{"formula": "Al1 As3 Ni12", "sg": "P4/mmm", "xc": "SevenNet-0 (machine-learned potential)", "softest optical mode frequency at q = 0 (negative if unstable) [cm-1]": -32.82}
{"formula": "La2 O6 Pb1 Sr1", "sg": "R-3", "xc": "DFT-PBEsol", "softest optical mode frequency at q = 0 (negative if unstable) [cm-1]": 116.9, "⟨ε∞⟩": 4.647, "static refractive index n(0) averaged over directions": 2.156, "birefringence (ne − no)": -0.043}
{"formula": "C6H8N2O2", "sg": "P21/c", "xc": "PET-OMat-S+D3(BJ) (machine-learned potential)", "remark": "doubtful: it relaxed to a cell whose proportions differ from the given one's by over 8%", "softest optical mode frequency at q = 0 (negative if unstable) [cm-1]": 55.40}
{"formula": "Ag1 F1 Pb1 Te1", "sg": "P4/nmm", "xc": "DFT-PBEsol", "softest optical mode frequency at q = 0 (negative if unstable) [cm-1]": 38.88}
{"formula": "C7H8O2Te", "sg": "P-1", "xc": "r2SCAN+D3(BJ)", "softest optical mode frequency at q = 0 (negative if unstable) [cm-1]": 30.25}
{"formula": "F1 I1 Pb1", "case": "two-dimensional (2D) nanosheet, -1% uniaxial strain in its plane, at right angles to a shortest lattice vector", "xc": "SevenNet-0 (machine-learned potential)", "softest optical mode frequency at q = 0 (negative if unstable) [cm-1]": 32.51}
{"formula": "Ce1 Cu2 Si2", "sg": "I4/mmm", "case": "at 8 GPa", "xc": "DFT (r2SCAN)", "softest optical mode frequency at q = 0 (negative if unstable) [cm-1]": 97.29}
{"formula": "Ir2 Mn1 Mo1", "sg": "P4/mmm", "xc": "MACE-MPA-0 (machine-learned potential)", "softest optical mode frequency at q = 0 (negative if unstable) [cm-1]": 83.51}
{"formula": "Au2 Cu3", "sg": "C2/m", "xc": "PET-OMAD-S (machine-learned potential)", "softest optical mode frequency at q = 0 (negative if unstable) [cm-1]": 93.72}
{"formula": "C8H6I4", "sg": "P-1", "case": "at 1.5 GPa", "xc": "r2SCAN+D3(BJ)", "softest optical mode frequency at q = 0 (negative if unstable) [cm-1]": 30.48}
{"formula": "Al2 O1 Y6", "sg": "Fm-3m", "xc": "DFT (r2SCAN)", "softest optical mode frequency at q = 0 (negative if unstable) [cm-1]": 48.76}
{"formula": "Ga1 In1 N2 Y4", "sg": "P-6m2", "xc": "DFT (r2SCAN)", "softest optical mode frequency at q = 0 (negative if unstable) [cm-1]": 57.90}
{"formula": "wurtzite AlP", "sg": "P63mc", "case": "-0.75% biaxial strain in the (0001) plane", "measured": "unstrained AlP (cubic, F-43m): electronic permittivity = 7.4; unstrained AlP (zincblende, F-43m): refractive index = 3 (at 500 nm)", "xc": "DFT-PBEsol", "softest optical mode frequency at q = 0 (negative if unstable) [cm-1]": 97.98, "⟨ε∞⟩": 8.416, "static refractive index n(0) averaged over directions": 2.901, "birefringence (ne − no)": 0.074}
{"formula": "B1 Co1 Ir2 Mg1", "sg": "P4/mmm", "xc": "PET-OMat-S (machine-learned potential)", "softest optical mode frequency at q = 0 (negative if unstable) [cm-1]": 83.58}
{"formula": "Hf1 O1 S1", "sg": "P213", "case": "+3% uniaxial strain along [001]", "xc": "DFT (r2SCAN)", "softest optical mode frequency at q = 0 (negative if unstable) [cm-1]": 102.0, "⟨ε∞⟩": 6.522, "static refractive index n(0) averaged over directions": 2.554}
{"formula": "C6H4ClNO2", "sg": "P1", "case": "at 4 GPa", "xc": "r2SCAN+D3(BJ)", "softest optical mode frequency at q = 0 (negative if unstable) [cm-1]": 95.93}